According to RPBE//rev-vdW-DF2, the overall deposition reaction WBr5(g) + 5 Zn(C2H5)2(g) → W(s) + 5 Zn(C2H5)Br(g) + 5 C2H4(g) + 5/2 H2(g) (remark: this method missed its lab check, putting depositions too far uphill) has a reaction energy from total electronic energies of -0.96 eV, a reaction free energy at 200 °C with each gas at 1 bar of -5.91 eV, a reaction free energy at 300 °C with each gas at 1 bar of -6.79 eV and a reaction free energy at 400 °C with each gas at 1 bar of -7.67 eV.
According to r2SCAN+rVV10//rev-vdW-DF2, the reaction Ti(N(CH3)2)2Cl2(g) + 1/2 [AlCl3]2(g) + 5/2 H2(g) → TiAl(s) + HN(CH3)2(g) + CH3NCH2(g) + 5 HCl(g) (remark: this method missed its lab check, putting depositions too far uphill) has a reaction energy from total electronic energies of 8.22 eV, a reaction free energy at 200 °C with each gas at 1 bar of 6.06 eV, a reaction free energy at 300 °C with each gas at 1 bar of 5.63 eV and a reaction free energy at 400 °C with each gas at 1 bar of 5.20 eV.
According to RPBE//rev-vdW-DF2, the reaction Ir(hfac)(CO)2(g) + 15/4 O2(g) → Ir(s) + 5/2 CF2O(g) + 9/2 CO2(g) + HF(g) (hfac: hexafluoroacetylacetonate) (remark: this method missed its lab check, putting depositions too far uphill) has a reaction energy from total electronic energies of -16.72 eV, a reaction free energy at 200 °C with each gas at 1 bar of -19.01 eV, a reaction free energy at 300 °C with each gas at 1 bar of -19.47 eV and a reaction free energy at 400 °C with each gas at 1 bar of -19.94 eV.
At the RPBE//rev-vdW-DF2 level, the reaction Ni(iPr-dad)2(g) + 12 NH3(g) → Ni(s) + 16 HCN(g) + 26 H2(g) (iPr-dad: 1,4-diisopropyl-1,4-diazabutadiene) (remark: this method missed its lab check, putting depositions too far uphill) shows a reaction energy from total electronic energies of 31.71 eV, a reaction free energy at 200 °C with each gas at 1 bar of 6.37 eV, a reaction free energy at 300 °C with each gas at 1 bar of 2.40 eV and a reaction free energy at 400 °C with each gas at 1 bar of -1.64 eV.
At the rev-vdW-DF2 level, the reaction Cu(hfac)(vtms)(g) + 2 Al(CH3)3(g) + 2 H2(g) → CuAl(s) + Al(hfac)(CH3)2(g) + vtms(g) + 4 CH4(g) (hfac: hexafluoroacetylacetonate, vtms: vinyltrimethylsilane, SiC5H12) (remark: this method missed its lab check, putting depositions too far uphill) shows a reaction energy from total electronic energies of -5.08 eV, a reaction free energy at 200 °C with each gas at 1 bar of -5.03 eV, a reaction free energy at 300 °C with each gas at 1 bar of -5.09 eV and a reaction free energy at 400 °C with each gas at 1 bar of -5.14 eV.
At the optB88-vdW//rev-vdW-DF2 level, the reaction Ta(CH3)3Cl2(g) + (CH3)3CNH2(g) → TaN(s) + 5/4 CH2CCH2(g) + 13/4 CH4(g) + 2 HCl(g) (remark: this method missed its lab check, putting depositions too far uphill) shows a reaction energy from total electronic energies of 0.70 eV, a reaction free energy at 200 °C with each gas at 1 bar of -2.37 eV, a reaction free energy at 300 °C with each gas at 1 bar of -2.92 eV and a reaction free energy at 400 °C with each gas at 1 bar of -3.46 eV.
According to optB88-vdW//rev-vdW-DF2, the reaction Ru(dmpd)2(g) + 8 O3(g) → Ru(s) + 10 CO2(g) + 4 CO(g) + 11 H2(g) (dmpd: 2,4-dimethylpentadienyl) (remark: this method missed its lab check, putting depositions too far uphill) has a reaction energy from total electronic energies of -52.85 eV, a reaction free energy at 200 °C with each gas at 1 bar of -64.89 eV, a reaction free energy at 300 °C with each gas at 1 bar of -67.00 eV and a reaction free energy at 400 °C with each gas at 1 bar of -69.12 eV.
According to RPBE//rev-vdW-DF2, the reaction 48/5 Ti5Si3(s) + Ti(N(CH3)2)2Cl2(g) → 36/5 Ti5Si4(s) + TiCl2(s) + 6 TiH2(s) + 4 TiC(s) + 2 TiN(s) (remark: this method missed its lab check, putting depositions too far uphill) has a reaction energy from total electronic energies of -8.18 eV, a reaction free energy at 200 °C with each gas at 1 bar of -6.87 eV, a reaction free energy at 300 °C with each gas at 1 bar of -6.40 eV and a reaction free energy at 400 °C with each gas at 1 bar of -5.92 eV.
At the RPBE//rev-vdW-DF2 level, the reaction Co(EtCp)2(g) + 4 chd(g) → Co(s) + 19/3 C6H6(g) + 6 H2(g) (chd: 1,3-cyclohexadiene) (remark: this method missed its lab check, putting depositions too far uphill) shows a reaction energy from total electronic energies of -1.28 eV, a reaction free energy at 200 °C with each gas at 1 bar of -6.60 eV, a reaction free energy at 300 °C with each gas at 1 bar of -7.44 eV and a reaction free energy at 400 °C with each gas at 1 bar of -8.31 eV.
At the RPBE//rev-vdW-DF2 level, the reaction Mo((CH3)3CN)2(N(CH3)2)2(g) + 2 SiH3CH3(g) → MoSi2(s) + 2 CH3C(CH2)CH3(g) + 2/3 CH2CCH2(g) + 2 CH3NCH2(g) + 20/3 H2(g) + N2(g) (remark: this method missed its lab check, putting depositions too far uphill) shows a reaction energy from total electronic energies of 3.80 eV, a reaction free energy at 200 °C with each gas at 1 bar of -3.26 eV, a reaction free energy at 300 °C with each gas at 1 bar of -4.48 eV and a reaction free energy at 400 °C with each gas at 1 bar of -5.72 eV.
At the RPBE//rev-vdW-DF2 level, the overall reaction 5 Ti[CH3CH(CH3)O]4(g) + 3 SiCl4(g) → Ti5Si3(s) + 20 CH3C(CH3)O(g) + 4 H2(g) + 12 HCl(g) (remark: this method missed its lab check, putting depositions too far uphill) shows a reaction energy from total electronic energies of 31.99 eV, a reaction free energy at 200 °C with each gas at 1 bar of 7.33 eV, a reaction free energy at 300 °C with each gas at 1 bar of 2.92 eV and a reaction free energy at 400 °C with each gas at 1 bar of -1.49 eV.
At the RPBE//rev-vdW-DF2 level, the reaction 1/3 [CuCl]3(g) + 1/2 SiH4(g) → Cu(s) + 1/2 SiCl2(g) + H2(g) (remark: this method missed its lab check, putting depositions too far uphill) shows a reaction energy from total electronic energies of -0.05 eV, a reaction free energy at 200 °C with each gas at 1 bar of -0.45 eV, a reaction free energy at 300 °C with each gas at 1 bar of -0.52 eV and a reaction free energy at 400 °C with each gas at 1 bar of -0.60 eV.
According to rev-vdW-DF2, the reaction Ni(dmap)2(g) + 3 Al(CH3)3(g) → NiAl(s) + 2 Al(dmap)(CH3)2(g) + 5 CH3(g) (dmap: 1-dimethylamino-2-propoxide) (remark: this method missed its lab check, putting depositions too far uphill) has a reaction energy from total electronic energies of 3.57 eV, a reaction free energy at 200 °C with each gas at 1 bar of 1.40 eV, a reaction free energy at 300 °C with each gas at 1 bar of 1.03 eV and a reaction free energy at 400 °C with each gas at 1 bar of 0.66 eV.
According to rev-vdW-DF2, the reaction TiF4(g) + 4 SiH2Cl2(g) → TiSi2(s) + 2 SiF2(g) + 8 HCl(g) (remark: this method missed its lab check, putting depositions too far uphill) has a reaction energy from total electronic energies of 7.79 eV, a reaction free energy at 200 °C with each gas at 1 bar of 4.49 eV, a reaction free energy at 300 °C with each gas at 1 bar of 3.85 eV and a reaction free energy at 400 °C with each gas at 1 bar of 3.21 eV.
At the RPBE//rev-vdW-DF2 level, the reaction PtF6(g) + 1/2 B2H6(g) → Pt(s) + BF3(g) + 3 HF(g) (remark: this method missed its lab check, putting depositions too far uphill) shows a reaction energy from total electronic energies of -11.40 eV, a reaction free energy at 200 °C with each gas at 1 bar of -12.96 eV, a reaction free energy at 300 °C with each gas at 1 bar of -13.30 eV and a reaction free energy at 400 °C with each gas at 1 bar of -13.63 eV.
According to r2SCAN+rVV10//rev-vdW-DF2, the reaction 2 MoO2F2(g) + 3/2 CH3CH2I(g) → Mo(s) + MoOF4(g) + 3 CO(g) + 3 H2(g) + 3/2 HI(g) (remark: this method missed its lab check, putting depositions too far uphill) has a reaction energy from total electronic energies of 6.36 eV, a reaction free energy at 200 °C with each gas at 1 bar of 2.44 eV, a reaction free energy at 300 °C with each gas at 1 bar of 1.80 eV and a reaction free energy at 400 °C with each gas at 1 bar of 1.16 eV.